Q: What does r2SCAN meta-GGA give for interstitial H in amorphous In-Sn-Zn oxide (In:Sn:Zn = 3:1:2) (145-atom sample no. 6) (remark: a learned potential made the glass; the activation energy is too high, to judge by measurements on In-Ga-Zn oxides)?
A: The percolation threshold energy for long-range hopping above the most stable site, charge state +1 is 1.21 eV.

Q: What does HISS give for H_i in a melt-quenched a-InGaZnO4 model, dT/dt = -3 K/ps during the quench (168-atom sample no. 6) (remark: a learned potential made the glass; the activation energy is too high, to judge by measurements)?
A: The percolation threshold energy for long-range hopping above the most stable site, charge state +1 is 1.63 eV.